{"compound": "Ag2In3", "space_group": "#164", "system": "(0001) facet, 11.7 Å thick", "method": "LDA", "remark": "doubtful: it includes the strain energy of another functional's geometry", "E_surf [J/m2]": 0.66}
{"compound": "alpha-Li3BN2", "system": "Si replacing B (Si_B), site fraction 1/4", "method": "PBEsol", "net magnetic moment of the simulation cell (spin only) [μB]": 0.989, "highest spin magnetic moment among all atomic sites [μB]": 0.138}
{"compound": "ZnP2", "system": "(001) thin film, thickness ≈ 14 Å, As substituted for the outermost P", "method": "PBEsol", "valence band maximum below the vacuum level [eV]": 4.78}
{"compound": "Fe3AlH", "space_group": "#221", "system": "Cd replacing Al (Cd_Al), with 25% cadmium", "method": "WC", "density of states within about 0.4 eV of the Fermi energy [states/eV per atom]": 0.682, "spin polarization ratio near the Fermi energy [%]": -63.38, "net magnetic moment of the simulation cell (spin only) [μB]": 25.29, "highest spin magnetic moment among all atomic sites [μB]": 2.168}
{"compound": "In2Ga2As3Sb", "space_group": "P3m1", "system": "neutral In vacancy (next to 1 As and 3 Sb), 32-atom cell", "method": "rev-vdW-DF2", "remark": "doubtful", "net magnetic moment of the simulation cell (spin only) [μB]": 0.305, "highest spin magnetic moment among all atomic sites [μB]": 0.036}
{"compound": "Hf2Zr2NbN5", "space_group": "#160", "system": "Ti replacing Zr (Ti_Zr) (site 2 of 2), with 16.7% titanium", "method": "r2SCAN+SOC", "density of states within about 0.4 eV of the Fermi energy [states/eV per atom]": 0.345}
{"compound": "ZnIn2S4", "space_group": "#141", "system": "Cu replacing Zn (Cu_Zn), site fraction 1/4", "method": "r²SCAN", "remark": "doubtful: it includes the strain energy of another functional's geometry", "substitution energy [eV]": 1.82}
{"compound": "Sn2SiGeO8", "space_group": "C2", "method": "PBEsol", "remark": "doubtful", "avg. distance from Si to its 4 NNs [Å]": 1.647, "avg. distance from Ge to its 4 NNs [Å]": 1.776}
{"compound": "Ti2Si2N4SO", "space_group": "Cm", "method": "LDA", "remark": "doubtful: it includes the strain energy of another functional's geometry", "TiSiN2O–TiSiN2S mixing energy (Cm endmembers as reference) [meV/atom]": -6.293}
{"compound": "KO3Br", "space_group": "#160", "system": "(11-20) facet, 12.1 Å thick", "method": "PBE", "EA [eV]": 2.38}
{"compound": "Rb2LiFeF6", "space_group": "P-3m1", "system": "(11-20) surface, 6.1 Å film", "method": "PBEsol", "remark": "doubtful: it includes the strain energy of another functional's geometry", "E_surf [J/m2]": 0.26}
{"compound": "SrHfSi3O9", "space_group": "#188", "method": "r²SCAN", "ΔEf [eV per atom]": -3.35}
{"compound": "trirutile-type MgBi2O6", "system": "(100) facet, 9.7 Å thick", "method": "LDA", "EA [eV]": 7.47}
{"compound": "WNbV2O8", "space_group": "#47", "method": "PBE", "remark": "doubtful: the cell and its end members may not have kept one structure", "WV3O8–WNb3O8 mixing energy (Pmmm endmembers as reference) [meV/atom]": 10.13}
{"compound": "GeSi5N8", "space_group": "I-4", "system": "Al substituting for Si (site 2 of 2), 1 in 10", "method": "PBE", "unit cell dimension a [Å]": 6.556, "cell length c [Å]": 6.642, "doped-site bond distance d_avg, averaged over the 4 nearest neighbours [Å]": 1.891, "ΔV_atom/V_atom [%]": 1.499}
{"compound": "Co2GeSi", "space_group": "P21", "method": "PBE", "unit cell dimension a [Å]": 4.535, "length of lattice vector b [Å]": 4.538, "cell length c [Å]": 4.551, "mass density [g/cm^3]": 7.752, "nearest-neighbor distance averaged over all atoms [Å]": 2.345, "β (conventional cell) [°]": 90.61}